First-principles data

Within r2SCAN, Ba8Pd2In3 (C2/m) is found to have a Ba 5d projected DOS at the Fermi level (states/eV per Ba atom) of 0.71, a Pd 4d projected DOS at the Fermi level (states/eV per Pd atom) of 0.074, an In 5s projected DOS at the Fermi level (states/eV per In atom) of 0.032 and an In 5p projected DOS at the Fermi level (states/eV per In atom) of 0.83.
FeBe4Al (F-43m) was studied in r2SCAN, where its L* equals 76, its CIELAB a* equals 0.00, its b* equals 0.00 and its chroma C* equals 1.
Within r2SCAN, YNi2Si (Pnma) is found to have a DOS at the Fermi level of 0.46 per eV per atom.
Os-189 Mossbauer data on OsRuCa2O6 (P21/m) was studied in r2SCAN, where its Os isomer shift relative to a ¹⁸⁹Ir source equals 0.50 mm/s.
Within r2SCAN, RhTi3 (Immm) is found to have a bulk modulus of 152 GPa.
Within r2SCAN, MnCoSn4 (I422) is found to have an average net Bader charge per Mn atom of 0.26 e, an average net Bader charge per Co atom of -0.31 e and an average net Bader charge per Sn atom of 0.01 e.
Within r2SCAN, Ir9FeTi2 (P4/mmm) is found to have a Fe atomic magnetic moment μ(Fe) of 3.22 μ_B.
Within r2SCAN, Co5CuAl6 (Cmmm) is found to have an average net Bader charge per Co atom of -2.03 e, an average net Bader charge per Cu atom of -1.43 e and an average net Bader charge per Al atom of 1.93 e.